crystal; space group; case; theory; remark; result; expt.
ZrSnS3Se; P3m1; on the lattice of TiSnS3Se; r2SCAN0; -; theoretical band gap 1.56 eV; -
B2 PdAl; Pm-3m, #221; (110) in-plane biaxial strain of -0.5%; rSCAN; -; "density of states within about 0.2 eV of the Fermi level 0.303 states/eV per atom; mean Fermi velocity 10.97 10⁵ m/s"; -
Ge2 S5 Sb2; Cm, #8; -; mBJ; -; theoretical band gap 0.35 eV; -
Fe2 Ti1 V1; P4/mmm, #123; uniaxial [001] strain of +1.2%; MACE-MPA-0 (machine-learned potential); -; "energy relative to the unstrained cell 1.103 meV/atom; uniaxial stress, positive in tension 2.350 GPa"; -
BST50; P4/mmm, #123; -; GGA-PBEsol; -; volume 12.2 Å³ per atom; -
N6 Nb5 Ta1; Pmm2, #25; -; HSEsol; -; theoretical band gap 0.00 eV; -
Co2 Cu2 Ir1 Pt1; P3m1, #156; uniaxial [0001] strain of +1%; GGA-PBEsol; -; mean transverse strain -0.194 %; -
Cu1 O2 Sn1; P4mm, #99; -; PBE+D3(BJ); -; "density 5.909 g/cm³; mean distance to the nearest neighbour 2.035 Å; mean distance from the Cu site to its 4 nearest neighbours 1.960 Å"; -
CuPt-ordered In0.5Ga0.5As; R3m, #160; -; HSE; -; theoretical band gap 0.23 eV; In0.5Ga0.5As (alloy, F-43m): band gap = 0.75 eV
Co1 Pt3 Si4; Pm, #6; (001) in-plane biaxial strain of +1%; PET-OMat-S (machine-learned potential); -; volume 14.5 Å³ per atom; -
Al4 Ga1 In1 P6; C222, #21; -; GLLB-SC; doubtful; mean electron mass 0.37 electron masses; -
GeSi7C8; P3m1; -; GFN1-xTB (tight binding); -; "elastic constant C13 82.82 GPa; elastic constant C33 441.0 GPa; elastic constant C44 110.9 GPa; Poisson's ratio (Hill average) 0.230; Vickers hardness (empirical estimate) 19.83 GPa; longitudinal speed of sound in a polycrystal 10.62 km/s"; -